Simulation summary

compound & symmetry & system & functional & remark & result \\
\hline
NiAl (110), bare & - & reaction H2 → H* + H*, in-plane cell area 0.92 nm², pressure of the gas 10 Pa & transition-state theory on optB88-vdW//r2SCAN+rVV10 & r2SCAN+rVV10 missed its lab check on barriers & activation energy of the reaction from the adsorbed state, from the local Arrhenius slope at 250 °C 0.09 eV; lg(k/s⁻¹) for the reaction starting from the adsorbed state, 250 °C 12.1; common logarithm of the rate coefficient for the reverse process (per second) at 250 °C 6.3; log10 of the reaction probability at 250 °C -4.7 \\
amorphous indium gallium zinc oxide with an atomic ratio of In:Ga:Zn = 1:4:1 & - & Ga atom (bonded to 5 O at 1.86 to 2.16 Å), quenched sample no. 2, free of defects & LAK on r2SCAN geometries & such values missed their lab check; a learned potential made the glass & quadrupole interaction constant C_Q of the ⁷¹Ga nucleus 12.0 MHz \\
clean TiN(100) slab & - & intact adsorbed PhSH, adsorbate coverage of 0.86 per nm² & r2SCAN on r2SCAN+rVV10 geometries & - & work function Φ of the adsorbate/substrate system 2.47 eV \\
bixbyite indium oxide & Ia$\bar{3}$ & Ba-on-In substitution, 8a site, 6-fold coordinated by O, average neighbour distance 2.18 Å, with elemental reservoirs & r2SCAN with HSE06 band edges & not converged with the cell's size; not checked against measurements & formation energy for E$_{F}$ in the middle of the band gap 1.24 eV; ground-state defect charge for E$_{F}$ − E$_{V}$ = E$_{g}$/2 -1 e \\
reaction Ta(HI)N* → TaN* + HI* on N-terminated ε-TaN(10-11) & - & - & r2SCAN+rVV10//rev-vdW-DF2 & the same calculation in rev-vdW-DF2 missed its lab check; the saddle is mainly another motion than the bond's breaking; further bonds break past the saddle & activation energy (E$_{a}$) relative to the adsorbed reactant state 0.52 eV \\
Ru(0001)-(2×2) with 0.25 ML of O in hcp sites & - & C atom (bonded to 3 C and Ru; one of 3 alike) of intact adsorbed (2,4-dimethylpentadienyl)(ethylcyclopentadienyl)ruthenium, adsorbate coverage of 0.99 per nm² & RPBE ΔSCF on r2SCAN+rVV10 geometries & its lab check passed, but had no case like this & C 1s BE (vs. E$_{F}$, one-point calibration to experiment) 285.28 eV \\
(101)-oriented α-cristobalite SiO$_{2}$ with 4.9 single surface silanol groups per square nanometer & - & etch step (*O)3Si(CF3) + HF(g) + H2O(g) → (*O)2SiF(CF3) + *OH + H2O(g) (HF breaking the Si-O back bond, with H2O as the proton's relay), 1.63 nm² surface cell & rev-vdW-DF2//r2SCAN+rVV10 & r2SCAN+rVV10 missed its lab check on barriers; a better way to the gas may need less; a lower path may exist; the saddle may be that of another motion & effective barrier (largest energy rise from an earlier to a later state along the pathway, including desorption) 2.30 eV \\
HfO$_{2}$:La (Pca2₁, 6.25% cation-site substitution, 1.56% of O sites vacant for charge balance) & - & (001) film, biaxial strain ε = +3%, one quasi-random cation arrangement in a Hf$_{30}$La$_{2}$O$_{63}$ cell & r2SCAN+rVV10 & not checked against measurements & mean strain-clamped static permittivity, electronic plus ionic 26.7; static dielectric constant perpendicular to the film plane at constant strain 28.4; ⟨ε$_{∞}$⟩ 4.66; ε$_{a}$ at fixed strain (static, long axis) 21.2; low-frequency dielectric constant along [010], clamped cell 30.7; ε$_{cc}$(0) at fixed strain, c being the polar axis 28.4 \\
4H-structured KNbO$_{3}$ & - & relaxed to zero stress & LDA & not checked against measurements; the 4H hexagonal cell's phonons weren't tested & relative energy (perovskite = 0) 590.2 meV per formula unit \\
gas-phase dissociative electron attachment e⁻ + SiCl(NMe2) → SiCl + NMe2⁻ & - & - & ωB97M-V//ωB97X-D3(BJ) & not checked against measurements & thermochemical reaction threshold ΔE(0 K) 3.61 eV \\
ScRu2 & P63/mmc & - & TASK & not checked against measurements & specific Sharvin conductance, (0001) plane 0.921 ×10¹⁵ S/m²; specific Sharvin conductance, (10$\bar{1}$0) plane 0.572 ×10¹⁵ S/m²; specific Sharvin conductance, (11$\bar{2}$0) plane 0.594 ×10¹⁵ S/m²; specific Sharvin conductance, (10$\bar{1}$1) plane 0.701 ×10¹⁵ S/m²; ⟨G/A⟩ in the ballistic limit, averaged over all plane normals 0.735 ×10¹⁵ S/m² \\
Ga-Zn-O in the amorphous phase (Ga:Zn at. ratio 1:5) & - & Zn atom (neighbours O at 1.94, 1.94 and 1.96 Å; nearest metal Zn at 2.94 Å; 2.03 Å from the defect) at an O vacancy (charge +1; the missing O was bonded to 4 Zn; nearest metals Zn at 1.5 Å, Zn at 2.0 Å, Zn at 2.0 Å, Zn at 2.9 Å and Zn at 3.5 Å) & HSE06 on r2SCAN geometries & a learned potential made the glass; this form is never the stable one in HSE06 & s-channel spin population in the atom's projector augmented-wave sphere 0.023 electrons; p-projected spin density integrated over the atomic PAW sphere 0.030 electrons; d-projected spin population within the atomic PAW sphere 0.007 electrons \\
bare Cu(111) & - & reaction SiH3(NiPr2) → SiH2(NiPr2)* + H* (SiH3(NiPr2) = (diisopropylamino)silane), 0.88 nm² cell, gas at 10 Pa & transition-state theory on r2SCAN+rVV10 & this method missed its lab check on sticking probabilities; no saddle was found & log10 of the reaction probability at 250 °C 0.0 \\
heavily Sb-doped Si$_{3}$Ge (P-4m2) with 6.25% substitution on the Ge sublattice (7.5×10²⁰ cm⁻³) & - & ordered alloy supercell, periodic charge-neutral doping, pristine r2SCAN lattice constants, SOC not included & TASK on r2SCAN geometries & the same calculation in HSE06 missed its lab check & calculated band gap change of the undoped host at the same electron concentration in a jellium background -0.025 eV \\
MoF(ads) + H(ads) → Mo(ads) + HF(ads) on Si-terminated tetragonal MoSi$_{2}$(112) & - & - & optB88-vdW//rev-vdW-DF2 & this method puts whole depositions too far uphill & energy of reaction with all species adsorbed separately 2.13 eV \\
substitutional La at the Al site in an amorphous Al$_{2}$O$_{3}$ stack between TiN(001) electrodes with 5.2 extra O/nm² & - & 3.6 Å from the electrode's outer plane at interface 1, in the amorphous Al2O3, at a site bonded to 1 N + 5 O, 8.6×10¹³ per cm² & HSE06 & one site in one model; the defect moves or rebonds away from this site & Bader charge transfer from defect to electrode, in electrons gained by the electrode -0.15; net atomic charge of La from Bader analysis 2.27 e \\